A Ge_Ga center (site 2 of 3) in Ga4Zn3PdSr2 in C222, No. 21 (substitution level 1/12) was studied in DFT-PBEsol, where its mean density of states in a window of roughly ±0.4 eV centred on EF equals 0.429 states/eV per atom.